- bare copper(111) versus amorphous SiO2, OH coverage 4.1 nm⁻², initial uptake of bis(cyclopentadienyl)cobalt after the inhibitor aniline (100 Pa; a full layer wherever it stays), precursor at 10 Pa: transition-state theory on optB88-vdW//r²SCAN+rVV10 (no better than guessing on published processes) (remark: r2SCAN+rVV10 missed its lab check on sticking probabilities; first steps on ideal surfaces, not a film's selectivity; one patch of a glass that a learned potential made; the slab has a lower form; this approach missed its lab check on selectivity; uptake on Cu(111) is rough) log10[uptake rate on Cu(111) / uptake rate on SiO2] at 150 °C 2.2, log10[uptake rate on Cu(111) / uptake rate on SiO2] at 250 °C 0.6, log10[uptake rate on Cu(111) / uptake rate on SiO2] at 350 °C -0.5